Calculated properties

DFT-HSE06 gives Nb3Ru6InGa2 [Immm] a formation energy from the elements of -0.7 eV/atom.
RPA@r²SCAN predicts that WSc2B6 [No. 191] has a formation energy from the elements of -0.8 eV/atom.
r²SCAN+rVV10 gives Ca3MgPBiI2 [No. 6] a formation energy from the elements of -1.4 eV/atom.
DFT-PBEsol predicts that TiLuN2 [No. 166] has a formation energy from the elements of -1.9 eV/atom.
DFT (LDA) predicts that Cd3CaO4 [No. 221] (remark: doubtful: it includes the strain energy of another functional's geometry) has a formation energy from the elements of -1.8 eV/atom.
DFT-r2SCAN gives Zn3Au2Pt [No. 123] a formation energy from the elements of -0.3 eV/atom.
BEEF-vdW gives ZnSnBaSb2 [No. 36] a formation energy from the elements of -0.5 eV/atom.
DFT-HSE06 predicts that CuAu4Si [No. 123] has a formation energy from the elements of 0.1 eV/atom.
DFT-PBEsol predicts that WPd3Se5 [No. 146] has a formation energy from the elements of -0.1 eV/atom.
DFT-r2SCAN predicts that SbAl2B2As5 [No. 160] has a formation energy from the elements of 0.1 eV/atom.
DFT-r2SCAN gives AlScB2N4 [No. 6] a formation energy from the elements of -1.1 eV/atom.
vdW-DF2 gives Ni2Rh3Hf3B [No. 189] a formation energy from the elements of -0.7 eV/atom.
SCAN predicts that Mg2CdS2Se [Cmc21] (remark: doubtful: it includes the strain energy of another functional's geometry) has a formation energy from the elements of -1.3 eV/atom.
DFT-HSE06 predicts that Mo2N [Pmmn] has a formation energy from the elements of -0.3 eV/atom. Measurements on Mo2N (phase not stated) find a formation enthalpy of -19.5 kcal/mol (298.15 K, combustion calorimetry).
LAK gives BaY2O2 [I4/mmm] a formation energy from the elements of -2.6 eV/atom.
SevenNet-l3i5 (machine-learned potential) gives SbPO4 [No. 63] a formation energy from the elements of -1.9 eV/atom.